formula & space group & method & result \\
\hline
Zn$_2$Pd$_3$Mn & #123 & r2SCAN & Zn quadrupolar coupling constant C$_Q$ (absolute value) 5.03 MHz; highest NQR transition frequency for Zn 1.51 MHz \\
Na6Mg2(CO3)4(SO4) & Fd-3 & r2SCAN & Mg quadrupolar coupling constant C$_Q$ (absolute value) 1.61 MHz; highest NQR transition frequency for Mg 0.482 MHz; electric field gradient V$_{zz}$ at C 3.27 ×10²¹ V/m²; EFG asymmetry parameter η at the C site 0.00; electric field gradient V$_{zz}$ at S 0.00 ×10²¹ V/m² \\
SrSbTeO$_6$ & #163 & r2SCAN & O quadrupolar coupling constant C$_Q$ (absolute value) 5.86 MHz; highest NQR transition frequency for O 1.59 MHz \\
TcK$_2$I$_4$Cl$_2$ & #12 & r2SCAN+rVV10 & Tc quadrupolar coupling constant C$_Q$ (absolute value) 16.7 MHz; highest NQR transition frequency for Tc 2.78 MHz; electric field gradient V$_{zz}$ at I 46.9 ×10²¹ V/m²; EFG asymmetry parameter η at the I site 0.15; I quadrupolar coupling constant C$_Q$ (absolute value) 780 MHz; highest NQR transition frequency for I 233 MHz \\
ZnHf$_2$Sb & #11 & r2SCAN & Sb quadrupolar coupling constant C$_Q$ (absolute value) 62.2 MHz; highest NQR transition frequency for Sb 16.9 MHz \\
Cs2NbSe2S & C2/m & r2SCAN+rVV10 & S quadrupolar coupling constant C$_Q$ (absolute value) 3.51 MHz; highest NQR transition frequency for S 1.78 MHz \\
chromium tetraboride & #71 & r2SCAN & B quadrupolar coupling constant C$_Q$ (absolute value) 0.943 MHz; highest NQR transition frequency for B 0.485 MHz \\
OsZnCa$_2$O$_6$ & #14 & r2SCAN & Zn quadrupolar coupling constant C$_Q$ (absolute value) 5.16 MHz; highest NQR transition frequency for Zn 1.47 MHz \\
Sc2ZrCo & P4/mmm & r2SCAN & Zr quadrupolar coupling constant C$_Q$ (absolute value) 0.524 MHz; highest NQR transition frequency for Zr 0.157 MHz; electric field gradient V$_{zz}$ at Co 0.20 ×10²¹ V/m²; EFG asymmetry parameter η at the Co site 0.00; Co quadrupolar coupling constant C$_Q$ (absolute value) 2.03 MHz; highest NQR transition frequency for Co 0.434 MHz \\
MgBiS$_2$Cl & #12 & r2SCAN & Cl quadrupolar coupling constant C$_Q$ (absolute value) 9.77 MHz; highest NQR transition frequency for Cl 5.20 MHz \\
ZrAlBa$_2$S$_5$ & #36 & r2SCAN+rVV10 & Zr quadrupolar coupling constant C$_Q$ (absolute value) 8.89 MHz; highest NQR transition frequency for Zr 2.66 MHz \\
ScBC & #194 & r2SCAN & B quadrupolar coupling constant C$_Q$ (absolute value) 0.285 MHz; highest NQR transition frequency for B 0.142 MHz; electric field gradient V$_{zz}$ at C -0.02 ×10²¹ V/m² \\
SrGeTe$_3$ & #14 & r2SCAN+rVV10 & Ge quadrupolar coupling constant C$_Q$ (absolute value) 30.5 MHz; highest NQR transition frequency for Ge 4.96 MHz \\
GaNi$_2$Ba & #194 & r2SCAN & Ni quadrupolar coupling constant C$_Q$ (absolute value) 18.1 MHz; highest NQR transition frequency for Ni 9.05 MHz; electric field gradient V$_{zz}$ at Ga 13.2 ×10²¹ V/m²; EFG asymmetry parameter η at the Ga site 0.00; Ga quadrupolar coupling constant C$_Q$ (absolute value) 54.7 MHz; highest NQR transition frequency for Ga 27.3 MHz \\
Ca2InGa7 & P-4m2 & r2SCAN & In quadrupolar coupling constant C$_Q$ (absolute value) 164 MHz; highest NQR transition frequency for In 27.4 MHz \\
AlNi$_7$As$_2$ & #139 & r2SCAN & As quadrupolar coupling constant C$_Q$ (absolute value) 2.51 MHz; highest NQR transition frequency for As 1.25 MHz \\
Al$_2$AuTc & #123 & r2SCAN & Al quadrupolar coupling constant C$_Q$ (absolute value) 7.46 MHz; highest NQR transition frequency for Al 2.04 MHz \\
V2GeC & P63/mmc & r2SCAN & Ge quadrupolar coupling constant C$_Q$ (absolute value) 81.3 MHz; highest NQR transition frequency for Ge 13.6 MHz; electric field gradient V$_{zz}$ at C 0.06 ×10²¹ V/m²; EFG asymmetry parameter η at the C site 0.00 \\
YNaK$_2$Cl$_6$ & #14 & r2SCAN+rVV10 & Na quadrupolar coupling constant C$_Q$ (absolute value) 0.396 MHz; highest NQR transition frequency for Na 0.228 MHz; electric field gradient V$_{zz}$ at Y 0.66 ×10²¹ V/m²; EFG asymmetry parameter η at the Y site 0.93 \\
C$_{10}$H$_{10}$ClNO$_3$ & #4 & r2SCAN+rVV10 & Cl quadrupolar coupling constant C$_Q$ (absolute value) 69.4 MHz; highest NQR transition frequency for Cl 34.8 MHz \\
HfSbH & #187 & r2SCAN & Sb quadrupolar coupling constant C$_Q$ (absolute value) 27.6 MHz; highest NQR transition frequency for Sb 8.27 MHz; electric field gradient V$_{zz}$ at H -0.48 ×10²¹ V/m²; EFG asymmetry parameter η at the H site 0.00; H quadrupolar coupling constant C$_Q$ (absolute value) 0.033 MHz; highest NQR transition frequency for H 0.025 MHz \\
AuSr$_6$As$_2$N & #14 & r2SCAN+rVV10 & N quadrupolar coupling constant C$_Q$ (absolute value) 0.719 MHz; highest NQR transition frequency for N 0.684 MHz \\
InHCl & #139 & r2SCAN+rVV10 & H quadrupolar coupling constant C$_Q$ (absolute value) 0.218 MHz; highest NQR transition frequency for H 0.163 MHz; electric field gradient V$_{zz}$ at Cl 0.70 ×10²¹ V/m²; EFG asymmetry parameter η at the Cl site 0.00; Cl quadrupolar coupling constant C$_Q$ (absolute value) 1.38 MHz; highest NQR transition frequency for Cl 0.690 MHz \\
ZnPdIrTi & #119 & r2SCAN & Pd quadrupolar coupling constant C$_Q$ (absolute value) 67.6 MHz; highest NQR transition frequency for Pd 20.3 MHz; electric field gradient V$_{zz}$ at Zn -0.69 ×10²¹ V/m²; EFG asymmetry parameter η at the Zn site 0.00; Zn quadrupolar coupling constant C$_Q$ (absolute value) 2.05 MHz; highest NQR transition frequency for Zn 0.615 MHz \\
CaMg2Ni9 & R-3m & r2SCAN & Mg quadrupolar coupling constant C$_Q$ (absolute value) 0.935 MHz; highest NQR transition frequency for Mg 0.281 MHz \\
GaInZnMg$_2$ & #11 & r2SCAN & In quadrupolar coupling constant C$_Q$ (absolute value) 214 MHz; highest NQR transition frequency for In 34.7 MHz; electric field gradient V$_{zz}$ at Ga 5.32 ×10²¹ V/m²; EFG asymmetry parameter η at the Ga site 0.41; Ga quadrupolar coupling constant C$_Q$ (absolute value) 22.0 MHz; highest NQR transition frequency for Ga 11.3 MHz \\
V$_3$Th$_2$KO$_{12}$ & #15 & r2SCAN & Th quadrupolar coupling constant C$_Q$ (absolute value) 2895 MHz; highest NQR transition frequency for Th 830 MHz \\
C$_{16}$H$_{30}$N$_4$O$_2$S$_2$ & #2 & r2SCAN+rVV10 & S quadrupolar coupling constant C$_Q$ (absolute value) 33.4 MHz; highest NQR transition frequency for S 19.2 MHz \\
LiCdSBr & P3m1 & r2SCAN+rVV10 & Br quadrupolar coupling constant C$_Q$ (absolute value) 59.5 MHz; highest NQR transition frequency for Br 29.7 MHz \\
Sc3PtAuIn3 & P-6 & r2SCAN & In quadrupolar coupling constant C$_Q$ (absolute value) 170 MHz; highest NQR transition frequency for In 28.2 MHz \\
KLi2Bi3S6 & C2/m & r2SCAN & Li quadrupolar coupling constant C$_Q$ (absolute value) 0.071 MHz; highest NQR transition frequency for Li 0.041 MHz \\
MoZnMg$_2$N$_4$ & #121 & r2SCAN & Zn quadrupolar coupling constant C$_Q$ (absolute value) 9.17 MHz; highest NQR transition frequency for Zn 2.75 MHz; electric field gradient V$_{zz}$ at Mo 2.69 ×10²¹ V/m²; EFG asymmetry parameter η at the Mo site 0.00; Mo quadrupolar coupling constant C$_Q$ (absolute value) 1.43 MHz; highest NQR transition frequency for Mo 0.429 MHz \\